Calculated properties

PBEsol on HSE06 geometries gives a Rh_i center in 4H-silicon carbide (4H polytype, charge +2, spin 1/2, about Cs symmetry, nucleus: Si with 4 C at 1.87 to 1.89 Å, 3.74 Å from the atom with the most spin) (remark: the isotropic part lacks core polarization) an isotropic hyperfine constant a(²⁹Si) of -22.3 MHz and a ²⁹Si dipolar hyperfine coupling T (A∥ = a_iso + 2T) of -1.83 MHz.
PBEsol on HSE06 geometries gives the Au_Si-Sb_Si associate in silicon (charge 0, spin 1, about C3v symmetry, nucleus: Si with 4 Si at 2.36 Å, 7.69 Å from the atom with the most spin, mean of 6 alike) (remark: the ground state is unsure; the isotropic part lacks core polarization) an isotropic hyperfine constant a(²⁹Si) of -3.98 MHz and a ²⁹Si dipolar hyperfine coupling T (A∥ = a_iso + 2T) of -1.09 MHz.